Q: What does r2SCAN meta-GGA give for AgCrTiS4 [#3]?
A: The log moment slope with log volume is 0.22 and the hydrostatic bulk modulus is 54.1 GPa.

Q: What does r2SCAN meta-GGA give for Dy3Co6Sn5 [Immm] (remark: 4f moments left out)?
A: The log moment slope with log volume is 1.16 and the hydrostatic bulk modulus is 102 GPa.

Task: estimate the r2SCAN meta-GGA result for ZrMn6Ge6 [#191].
Answer: log moment slope with log volume 1.08 and hydrostatic bulk modulus 143 GPa

Q: What does r2SCAN meta-GGA give for ScZr2Fe3 [#123]?
A: The log moment slope with log volume is 2.10 and the hydrostatic bulk modulus is 101 GPa.

Task: estimate the r2SCAN meta-GGA result for V3Ru4Ge [#47].
Answer: log moment slope with log volume 3.90 and hydrostatic bulk modulus 251 GPa

Task: estimate the r2SCAN meta-GGA result for Nb8Mn [#139].
Answer: log moment slope with log volume 2.12 and hydrostatic bulk modulus 152 GPa

Task: estimate the r2SCAN meta-GGA result for Co2Ni13 [#2].
Answer: log moment slope with log volume 0.64 and hydrostatic bulk modulus 220 GPa

Q: What does r2SCAN meta-GGA give for Eu3Al2P4 [#15]?
A: The log moment slope with log volume is 0.00 and the hydrostatic bulk modulus is 56.8 GPa.

Task: estimate the r2SCAN meta-GGA result for FePd3Pt2 [Cmmm].
Answer: log moment slope with log volume 0.36 and hydrostatic bulk modulus 214 GPa

Task: estimate the r2SCAN meta-GGA result for Cr5B2P [I4/mcm].
Answer: log moment slope with log volume 4.42 and hydrostatic bulk modulus 183 GPa

Task: estimate the r2SCAN meta-GGA result for Sc6Ga2O [#225].
Answer: log moment slope with log volume 0.72 and hydrostatic bulk modulus 86.1 GPa

Q: What does r2SCAN meta-GGA give for LaRhPdSnSb [#129]?
A: The log moment slope with log volume is 2.66 and the hydrostatic bulk modulus is 107 GPa.

Q: What does r2SCAN+U give for BiWO4 [#63]?
A: The log moment slope with log volume is 0.63 and the hydrostatic bulk modulus is 129 GPa.

Task: estimate the r2SCAN meta-GGA result for LaNi2 [I41/amd].
Answer: log moment slope with log volume 19.7 and hydrostatic bulk modulus 89.7 GPa

Task: estimate the r2SCAN meta-GGA result for Mn2Pt9In [P4/mmm].
Answer: log moment slope with log volume 0.51 and hydrostatic bulk modulus 223 GPa

Q: What does r2SCAN meta-GGA give for MnPd5Ga [#123]?
A: The log moment slope with log volume is 0.24 and the hydrostatic bulk modulus is 150 GPa.

Task: estimate the r2SCAN meta-GGA result for Ni7Ir [Fm-3m].
Answer: log moment slope with log volume 1.00 and hydrostatic bulk modulus 230 GPa

Q: What does r2SCAN meta-GGA give for ScFeGa5 [#123]?
A: The log moment slope with log volume is 1.61 and the hydrostatic bulk modulus is 90.4 GPa.

Task: estimate the r2SCAN meta-GGA result for VFe2Pd9 [#123].
Answer: log moment slope with log volume 0.33 and hydrostatic bulk modulus 187 GPa

Q: What does r2SCAN meta-GGA give for Fe4Co8GaSi3 [#166]?
A: The log moment slope with log volume is 0.27 and the hydrostatic bulk modulus is 227 GPa.

Task: estimate the r2SCAN meta-GGA result for Fe2AgAl3 [#123].
Answer: log moment slope with log volume 2.44 and hydrostatic bulk modulus 115 GPa

Task: estimate the r2SCAN meta-GGA result for TiTaFeRu [#99].
Answer: log moment slope with log volume 3.06 and hydrostatic bulk modulus 209 GPa

Q: What does r2SCAN meta-GGA give for ZrCoAs [#62]?
A: The log moment slope with log volume is 16.0 and the hydrostatic bulk modulus is 165 GPa.

Q: What does r2SCAN meta-GGA give for C14 Nb2Co3Si?
A: The log moment slope with log volume is 30.7 and the hydrostatic bulk modulus is 211 GPa.

Task: estimate the r2SCAN+U result for Cs2CoSiO4 [#36].
Answer: log moment slope with log volume 0.01 and hydrostatic bulk modulus 37.8 GPa

Task: estimate the r2SCAN meta-GGA result for ScTiCo4Al2 [#123].
Answer: log moment slope with log volume 3.00 and hydrostatic bulk modulus 145 GPa

Q: What does r2SCAN meta-GGA give for Ni5Pt6Sn [#71]?
A: The log moment slope with log volume is 1.44 and the hydrostatic bulk modulus is 209 GPa.

Task: estimate the r2SCAN meta-GGA result for Sc6Mg5Bi [Cmmm].
Answer: log moment slope with log volume 2.03 and hydrostatic bulk modulus 53.9 GPa

Task: estimate the r2SCAN meta-GGA result for ScFe4Sn6 [I-42m].
Answer: log moment slope with log volume 0.97 and hydrostatic bulk modulus 76.5 GPa

Q: What does r2SCAN meta-GGA give for Cr2GaC (chromium gallium carbide) [#160]?
A: The log moment slope with log volume is 2.39 and the hydrostatic bulk modulus is 143 GPa.
Measurements on Cr2GaC (MAX 211) find a bulk modulus of 188 GPa (anvil cell compression).

Q: What does r2SCAN meta-GGA give for Ti3Ir2CuGaAl2 [#38]?
A: The log moment slope with log volume is 1.73 and the hydrostatic bulk modulus is 177 GPa.

Q: What does r2SCAN meta-GGA give for AgIrO4 [#2]?
A: The log moment slope with log volume is 1.21 and the hydrostatic bulk modulus is 77.5 GPa.